GaInTe3 [P2_1/m]; DD-r2SCANH+SOC; theoretical lowest direct band-gap energy E_dir 0.911 eV
In [I4/mmm], +0.8% uniaxial strain along [110]; PBEsol; electron-phonon coupling constant λ 0.861; electron mean free path λ (300 K) 10.07 nm; vs lab value: unstrained In (I4/mmm): electron–phonon coupling constant = 0.81 (empirical value)
RhAg2CsCl6 [R-3]; DD-RSH-CAM; theoretical lowest direct band-gap energy E_dir 5.356 eV
Sc3As2Se [Immm]; WC; theoretical electronic band gap 0.00 eV